Calculated properties

- GaN/SiO₂ heterostructure formed on the polar surfaces of GaN, O atom (bonded to 4 Ga at 1.97 to 2.19 Å; 0.2 Å from the defect's centre; 1.4 Å into the GaN from the interface at the Ga face (0001) of GaN) at an N vacancy (charge 0; spin moment 1 μB; 1.3 Å into the GaN from the interface at the Ga face (0001) of GaN) in a stack: PBEsol ΔSCF on HSE06 geometries (remark: atoms' shifts narrowly missed their lab check; one small model of the interface; atoms move off their sites) O 1s binding-energy shift excluding final-state screening, vs. the same atom with no defect 2.44 eV, final-state (screening) contribution to the O 1s binding energy shift relative to the same atom in the defect-free structure -1.21 eV